Task: estimate the r2SCAN+rVV10//rev-vdW-DF2 result for the CH3C(O)CHCHCHCH* + O* → CH3C(O)CHCCHCH* + OH* step on the (111) surface of Ir (remark: the same calculation in rev-vdW-DF2 missed its lab check).
Answer: activation barrier from the separately adsorbed reactants 1.59 eV

Q: What does rev-vdW-DF2 give for H transfer from adsorbed NH3 to adsorbed acac, giving Hacac* + NH2*, on Rh(111) (Hacac: acetylacetone (enol), acac: acetylacetonate) (remark: this method missed its lab check)?
A: The activation barrier from the separately adsorbed reactants is 0.91 eV.

Task: estimate the r2SCAN+rVV10//rev-vdW-DF2 result for the CH3C(C)CHC(CH3)CH2O* + O* → CH3C(C)CHC(CH3)CHO* + OH* step on the (0001) surface of Ru (remark: the same calculation in rev-vdW-DF2 missed its lab check).
Answer: activation barrier from the separately adsorbed reactants 1.88 eV

Task: estimate the optB88-vdW//rev-vdW-DF2 result for the reaction Mo((CH3)3CN)2* + O* → Mo(CH3C(CH2)(CH3)N)((CH3)3CN)* + OH* on Mo(110) (remark: the same calculation in rev-vdW-DF2 missed its lab check; a ligand is bound by another atom than usual).
Answer: activation barrier from the separately adsorbed reactants 1.42 eV

Task: estimate the RPBE//rev-vdW-DF2 result for the reaction Ir(Me-amd)(CO)2* + H* → Ir(CO)2* + HMe-amd* on Al/Ir-terminated IrAl(110) (HMe-amd: N,N'-dimethylacetamidine, Me-amd: N,N'-dimethylacetamidinate) (remark: the saddle is only one stage's, and another may be higher; DFT didn't follow the whole path).
Answer: activation barrier from the separately adsorbed reactants 0.96 eV

Task: estimate the RPBE//rev-vdW-DF2 result for the reaction MoF6* + H* → MoF5* + HF* on Si-terminated Mo5Si3(110) (remark: a much lower path may exist; DFT didn't follow the whole path).
Answer: activation barrier from the separately adsorbed reactants 2.02 eV

Task: estimate the rev-vdW-DF2 result for the surface reaction MoF6_ads + H_ads → MoF5_ads + HF_ads on Si-terminated tetragonal MoSi2(112) (remark: this method missed its lab check; a much lower path may exist; only an estimate, as no saddle converged; further bonds break past the saddle).
Answer: activation barrier from the separately adsorbed reactants 2.24 eV

Q: What does optB88-vdW//rev-vdW-DF2 give for the reaction Cu(iPr-amd)* + H* → Cu* + HiPr-amd* on Al-terminated θ-CuAl2(001) (HiPr-amd: N,N'-diisopropylacetamidine, iPr-amd: N,N'-diisopropylacetamidinate) (remark: the same calculation in rev-vdW-DF2 missed its lab check; the saddle is only one stage's, and another may be higher; DFT didn't follow the whole path)?
A: The activation barrier from the separately adsorbed reactants is 1.51 eV.